Computed values

We ran r2SCAN ΔSCF on r2SCAN+rVV10 geometries on a C atom (bonded to H and 2 C, and to 3 Mo of the surface) of intact adsorbed Ru(EtCp)2 on uncovered (110) face of molybdenum (adsorbed at a surface density of 0.89 × 10¹⁴ per cm²) (remark: its lab check passed, but had no case like this; partly dissociated, with a bond stretched by over 18%) and found that its C 1s BE (vs. E_F, one-point calibration to experiment) is 284.44 eV.
When a C atom (in C7H11HfN; bonded to H, 2 C and Hf; one of 5 alike) of the adsorbed product of the step O-H* + O-Hf(C5H5)(NMe2)2* → (O)2Hf(C5H5)(NMe2)* + HNMe2 (earlier: HfCp(NMe2)3 binds at O-H and loses NMe2 as HNMe2) on surface-hydroxylated m-ZrO2(001) (7.5 OH_br/nm²) (adsorbed at a surface density of 0.93 × 10¹⁴ per cm²) is calculated with r2SCAN ΔSCF on r2SCAN+rVV10 geometries (remark: its lab check passed, but had no case like this; the product may have lower forms), the C 1s core ionization energy (relative to the vacuum level of the surface with no adsorbate, calibrated using one experimental peak) is 289.67 eV.
When a C atom (in C2H3O2; bonded to 3 H and C) of reacted acetic acid (split into C2H3O2 (on Al) and H (on O)) on clean (1-102)-oriented α-Al2O3 surface (adsorbed at a surface density of 0.82 × 10¹⁴ per cm²) is calculated with PBEsol ΔSCF on r2SCAN+rVV10 geometries (remark: other products may be lower), the C 1s core ionization energy (relative to the vacuum level of the surface with no adsorbate, calibrated using one experimental peak) is 290.80 eV.
When a C atom (bonded to 3 H and C; C-C 1.52 Å) of intact adsorbed iPrOH on bare (111) slab of bixbyite-phase In2O3 (adsorbed at a surface density of 0.56 × 10¹⁴ per cm²) is calculated with r2SCAN ΔSCF on r2SCAN+rVV10 geometries, the C 1s core ionization energy (relative to the vacuum level of the surface with no adsorbate, calibrated using one experimental peak) is 290.17 eV.
We ran RPBE ΔSCF on r2SCAN+rVV10 geometries on a C atom (bonded to H and 2 C, and to Cu of the surface) of intact adsorbed acetylacetone (enol) on bare Cu(100) (coverage 0.99 per nm²) (remark: its lab check passed, but had no case like this) and found that its C 1s BE (vs. E_F, one-point calibration to experiment) is 284.14 eV.
We ran HSE06 ΔSCF on r2SCAN+rVV10 geometries on a C atom (in C8H18HfO2; bonded to 3 H and C; one of 6 alike) of the adsorbed product of the step O-H* + O-Hf(OtBu)3* → (O)2Hf(OtBu)2* + tBuOH (earlier: Hf(OtBu)4 binds at O-H and loses OtBu as tBuOH) on hydroxylated m-HfO2(-111) with terminal and bridging OH coverages of 2.3 and 2.3 nm⁻² (adsorbed at a surface density of 0.76 × 10¹⁴ per cm²) (remark: its lab check passed, but had no case like this; the product may have lower forms) and found that its C 1s core ionization energy (relative to the vacuum level of the surface with no adsorbate, calibrated using one experimental peak) is 289.69 eV.
We ran HSE06 ΔSCF on r2SCAN+rVV10 geometries on a C atom (in C4H10O2Sb; bonded to 3 H and C; one of 2 alike) of the adsorbed product of the step O-H* + Sb(OEt)3 → O-Sb(OEt)2* + EtOH on OH-terminated α-cristobalite SiO2(101) bearing 4.9 single Si–OH groups per square nanometer (adsorbed at a surface density of 0.61 × 10¹⁴ per cm²) (remark: its lab check passed, but had no case like this; the product may have lower forms; less sure, as electrons probably drifted into a level that the hole pulls down) and found that its C 1s core ionization energy (relative to the vacuum level of the surface with no adsorbate, calibrated using one experimental peak) is 290.01 eV.
We ran RPBE ΔSCF on r2SCAN+rVV10 geometries on a C atom (in C6H14N; bonded to 3 H and C; one of 4 alike) of the adsorbed product of the step SiH3(NiPr2) → SiH3* + NiPr2* on bare TiN(100) (coverage 0.86 per nm²) (remark: its lab check passed, but had no case like this; the product may have lower forms; the hole is probably overscreened in this small cell) and found that its C 1s BE (vs. E_F, one-point calibration to experiment) is 285.30 eV.
When a C atom (bonded to 3 H and N; one of 8 alike) of intact adsorbed Zr(NMe2)4 on beta-Si3N4 (0001) (clean surface) (adsorbed at a surface density of 0.67 × 10¹⁴ per cm²) is calculated with HSE06 ΔSCF on r2SCAN+rVV10 geometries (remark: its lab check passed, but had no case like this; the surface is metastable, as it has a lower form; partly dissociated, with a bond stretched by over 18%), the C 1s core ionization energy (relative to the vacuum level of the surface with no adsorbate, calibrated using one experimental peak) is 291.28 eV.
We ran HSE06 ΔSCF on r2SCAN+rVV10 geometries on a C atom (bonded to 2 H and 2 C; one of 2 alike) of intact adsorbed Ru(EtCp)2 on pristine Si0.5Ge0.5(100) with buckled dimers in a p(2×2) arrangement (adsorbed at a surface density of 0.82 × 10¹⁴ per cm²) (remark: its lab check passed, but had no case like this; one random arrangement of the alloy; partly dissociated, with a bond stretched by over 18%) and found that its C 1s core ionization energy (relative to the vacuum level of the surface with no adsorbate, calibrated using one experimental peak) is 290.07 eV.
When a C atom (in C2H6InO; bonded to 3 H and C) of the adsorbed product of the step O-InEt2* + H2O → O-InEt(OH)* + C2H6 (earlier: InEt3 binds at O-H and loses Et as C2H6) on hydroxylated wurtzite ZnO(0001) with a bridging OH density of 5.6 × 10¹⁴ cm⁻² (adsorbed at a surface density of 0.92 × 10¹⁴ per cm²) is calculated with HSE06 ΔSCF on r2SCAN+rVV10 geometries (remark: its lab check passed, but had no case like this; the slab has an unscreened polarization field; the slab's own field lowers the top's lines by roughly 0.2 eV against the substrate's; the product may have lower forms), the C 1s core ionization energy (relative to the vacuum level of the surface with no adsorbate, calibrated using one experimental peak) is 288.80 eV.
When a C atom (in C5HF6O2; bonded to O and 2 C, and to N of the surface) of reacted hexafluoroacetylacetone (enol) (split into C5HF6O2 (on Ga and N) and H (on N)) on clean (10-10) surface of GaN (adsorbed at a surface density of 1.01 × 10¹⁴ per cm²) is calculated with PBEsol ΔSCF on r2SCAN+rVV10 geometries (remark: its lab check passed, but had no case like this; other products may be lower), the C 1s core ionization energy (relative to the vacuum level of the surface with no adsorbate, calibrated using one experimental peak) is 292.61 eV.
When a C atom (in C2H6N; bonded to 3 H and N; one of 2 alike) of the adsorbed product of the step Zr(NMe2)4 → Zr(NMe2)3* + NMe2* on bare Ge(100) in the p(2×2) buckled-dimer reconstruction (adsorbed at a surface density of 0.78 × 10¹⁴ per cm²) is calculated with PBEsol ΔSCF on r2SCAN+rVV10 geometries (remark: its lab check passed, but had no case like this; the product may have lower forms), the C 1s core ionization energy (relative to the vacuum level of the surface with no adsorbate, calibrated using one experimental peak) is 289.94 eV.
When a C atom (bonded to H and 2 O, and to Ta of the surface) of intact adsorbed HCOOH on uncovered (110) face of tantalum (adsorbed at a surface density of 0.81 × 10¹⁴ per cm²) is calculated with RPBE ΔSCF on r2SCAN+rVV10 geometries, the C 1s BE (vs. E_F, one-point calibration to experiment) is 286.94 eV.